## MoW3Se8 (Pmm2, no. 25), under uniaxial strain of +1.5% in the [010] direction
PBE+D3(BJ) results
remark: doubtful
mean electron effective mass: 0.76 m_e

## zinc hexafluorostannate (ZnSnF6) (Pm, no. 6), (100) plane strained biaxially by +1%
revPBE+D3 results
mean electron effective mass: 0.49 m_e

## Al3B5N8 (Pm), at 2 GPa
PBE+D3(BJ) results
mean electron effective mass: 1.20 m_e

## InAl2Y3N6 (P31m, no. 157)
rev-vdW-DF2 results
mean electron effective mass: 0.23 m_e

## Zr3HfO8 (Pmm2, no. 25), (001) plane strained biaxially by -3%
PBEsol results
mean electron effective mass: 0.86 m_e

## B1 rubidium bromide, (001) plane strained biaxially by +2%
PBE results
mean electron effective mass: 0.39 m_e

## CaCl2, sheet
LDA results
mean electron effective mass: 0.93 m_e

## manganese sulfide (MnS) (R-3m, no. 166)
LDA results
mean electron effective mass: 0.74 m_e

## ZnCd2MgTe4 (Cm, no. 8), under uniaxial strain of +1% in the [001] direction
LDA results
mean electron effective mass: 0.08 m_e

## wurtzite beryllium oxide
r²SCAN results
mean electron effective mass: 0.57 m_e

## hafnium germanate (HfGeO4) (P-4m2, no. 115)
TPSS results
mean electron effective mass: 0.24 m_e

## SnMgO2 (Imma, no. 74), under uniaxial strain of -1.2% in the [010] direction
r²SCAN+D3(BJ) results
remark: doubtful
mean electron effective mass: 0.85 m_e

## bismuth monobromide (BiBr) (C2/m, no. 12), in the unit cell of BiI
r²SCAN+D3(BJ) results
mean electron effective mass: 0.25 m_e

## sodium molybdate (Na2MoO4) (Fd-3m, no. 227)
PBEsol+U results
remark: doubtful
mean electron effective mass: 4.61 m_e

## AlGa2ScO6 (R3, no. 146)
LDA results
mean electron effective mass: 0.40 m_e

## HfSi2O6 (C222, no. 21), under uniaxial strain of +2% in the [010] direction
rSCAN results
mean electron effective mass: 0.58 m_e

## aluminum antimonide (AlSb) (F-43m, no. 216), (111) plane strained biaxially by -1.2%
PBE+D3(BJ) results
remark: doubtful
mean electron effective mass: 0.37 m_e
experiment: unstrained AlSb (zincblende, F-43m): electron mass 0.39 m_e (X minimum)

## MgCdZn2Te4 (Pm), -2.25% biaxial strain in the (001) plane, other dimensions held
PBE+D3 results
mean electron effective mass: 0.11 m_e

## ScSb3Se3Te3 (R3m, no. 160)
PBE+D3(BJ) results
remark: doubtful
mean electron effective mass: 0.14 m_e

## GeSiO4 (C2, no. 5), ε_biax = +1.5% in the (001) plane, all other strains zero
PBE+D3(BJ) results
mean electron effective mass: 0.83 m_e

## GeSi3O8 (C2, no. 5), (001) plane strained biaxially by +2%
PBE+D3(BJ) results
mean electron effective mass: 0.62 m_e

## ZnMgSe2 (Cm, no. 8), ε_biax = +1.6% in the (100) plane, all other strains zero
PBEsol results
mean electron effective mass: 0.14 m_e

## BiSbSe3, atomically thin sheet
LDA results
mean electron effective mass: 0.11 m_e

## Zn5Cd2S6Se (R3m, no. 160)
LDA results
mean electron effective mass: 0.12 m_e